Computed values

Hf$_2$MnRu (Fm-3m, No. 225) by DFT (r2SCAN) → frequency of the lowest Γ-point optical mode (negative values denote imaginary frequencies) 160.1 1/cm
YGa$_2$Si$_2$ (P-3m1, No. 164) by HSEsol+SOC → average DOS within approximately ±0.2 eV of the Fermi level 0.239 states/eV per atom
Cu$_2$HgTiSe$_2$Te$_2$ (Fmm2, No. 42) by r2SCAN+rVV10 → volume 25.6 Å³ per atom
As$_2$Te$_5$ (Fdd2, No. 43) by hybrid DFT (HSE06) → electron band mass 0.34 m_e
HfTi$_3$Al$_2$ (P-3m1, No. 164) by r2SCAN-L → calculated bandgap energy 0.00 eV
CaMn$_2$As$_2$ (P-3m1, No. 164) by MS2 (remark: not the ground state) → calculated bandgap energy 0.00 eV
RbCsO$_6$ (Cmmm, No. 65) by hybrid DFT (HSE06) (remark: without LO-TO splitting) → ω$_{max}$(Γ) 1411 1/cm
BaMg$_3$La$_2$ (P4/mmm, No. 123), -3% [110] uniaxial strain by hybrid DFT (HSE06) → frequency of the lowest Γ-point optical mode (negative values denote imaginary frequencies) 55.12 1/cm
MgZr2Rh (P4mm), at 6 GPa by hybrid DFT (HSE06) → average DOS within approximately ±0.2 eV of the Fermi level 0.357 states/eV per atom, average Fermi velocity 5.136 10⁵ m/s
Hf4PtPd (P4/mmm), -1.2% uniaxial strain along [001] by DFT-PBEsol → volume 18.8 Å³ per atom
PbSnSSe (R3m, No. 160), +1.6% (0001) biaxial strain by DFT (r2SCAN) → ΔE vs. the undeformed cell 2.948 meV atom⁻¹, mean in-plane stress (negative in compression) 1.139 GPa
Ti2ZnAl3 (P63/mmc) by DFT-PBEsol → heat of formation -0.34 eV per atom
Al$_3$NP$_2$ (P3m1, No. 156) by optB88-vdW → calculated minimum vertical band gap 0.175 eV
ZnNiGaAl (P4mm, No. 99) by DFT-PBEsol → volume 13.4 Å³ per atom
LiRbTe (F-43m, No. 216) by RS-DDH → calculated minimum vertical band gap 3.486 eV
YOsGe$_3$ (I4mm, No. 107) by OFR2 → volume 19.0 Å³ per atom
LaAu2Zn3 (P6/mmm) by r2SCAN+SOC → heat of formation -0.55 eV per atom
Mo2Ge (P4/nmm) by DFT (r2SCAN) → average DOS within approximately ±0.2 eV of the Fermi level 0.745 states/eV per atom
B4Ti3Zn (Pmmm, orthorhombic) by DFT-PBEsol → θ$_D$ from the mean sound velocity 902.1 K
Mg$_2$CdZnSe$_2$S$_2$ (Cm, No. 8) by PBEsol+D3(BJ) → calculated bandgap energy 1.63 eV
Al2BP2As (P3m1), +1% biaxial strain in the (0001) plane by DFT-PBEsol → volume 18.5 Å³ per atom
MgHg$_5$Se$_2$Te$_4$ (Cm, No. 8), pressurized to 2 GPa by DFT (r2SCAN) → a-axis length 14.82 Å, b lattice parameter 4.491 Å, c 12.58 Å, density ρ 7.420 g/cc, mean NN distance 2.694 Å, average distance from the Mg site to its 4 nearest neighbors 2.682 Å
wurtzite-kesterite CZSiS, +1.5% biaxial strain parallel to (001), zero out-of-plane strain by DFT (r2SCAN) → calculated minimum vertical band gap 1.962 eV; vs lab value: unstrained Cu2ZnSiS4 (wurtz-stannite, Pmn21): smallest direct gap = 3.32 eV (300 K)
CaPd$_2$Pb (Immm, No. 71) by DFT-PBEsol → density ρ 9.860 g/cc, mean NN distance 2.924 Å, avg. distance from Pb to its 6 NNs 2.928 Å
Cs2KYNb2O8 (P3m1) by DFT-PBEsol → electron band mass 0.93 m_e
BaZrN$_2$O$_8$ (P-3m1, No. 164) by PBEsol0 → volume 13.1 Å³ per atom
thortveitite-type scandium digermanate by rSCAN (remark: doubtful: it includes the strain energy of another functional's geometry) → heat of formation -2.79 eV per atom
TaNi$_2$Cu (P4/mmm, No. 123) by hybrid DFT (HSE06) → average DOS within approximately ±0.2 eV of the Fermi level 0.655 states/eV per atom, average Fermi velocity 3.572 10⁵ m/s
Ba$_2$TlTaO$_6$ (Fm-3m, No. 225) by r2SCAN+D3(BJ)-ATM → heat of formation -2.72 eV per atom
Pt$_4$AgTiCu$_4$ (Pmmm, No. 47), -3% (100) biaxial strain by hybrid DFT (HSE06) → volume 13.9 Å³ per atom
Ru$_3$Pt (Pm-3m, No. 221) by MS-B86bl → average DOS within approximately ±0.2 eV of the Fermi level 0.939 states/eV per atom, average Fermi velocity 6.282 10⁵ m/s
Rb2KNbO4 (I-42m) by DFT (r2SCAN) → static dielectric constant κ 5.5